How well do first-principles methods describe Zr5Si4 (P41212)?

Density
- experiment: 5.682 g/cm³ (X-ray)
- calculated, r2SCAN: 5.67 g/cm³
- calculated, PBEsol: 5.81 g/cm³

Formation energy
- experiment: -195.3 kcal/mol, or -0.941 eV/atom (formation enthalpy, 298 K)
- calculated, r2SCAN: -0.951 eV/atom
- calculated, PBEsol: -0.984 eV/atom